Simulation summary

Au₂HgSiS₃Se (Cm, No. 8) was studied in DFT-HSE06 (remark: doubtful: it includes the strain energy of another functional's geometry), where its formation energy from the elements equals -0.24 eV/atom. Pd12AuSn3 (P4/mmm) was studied in r²SCAN+rVV10, where its reflectance (589 nm) equals 62.89 %, its index of refraction at 589 nm equals 2.788, its imaginary refractive index (589 nm) equals 3.962, its index of refraction at 193 nm equals 1.348 and its imaginary refractive index (193 nm) equals 1.598. Cd₃Zn₂Se₃Te₂ (Cm, No. 8) (uniaxial strain ε = -0.75% along [100]) was studied in DFT-HSE06, where its calculated VBM–CBM gap equals 1.35 eV. C₃H₆Cl₆Si₃ (P-1, No. 2) (at 2 gigapascals) was studied in DD-RSH-CAM, where its calculated VBM–CBM gap equals 8.29 eV.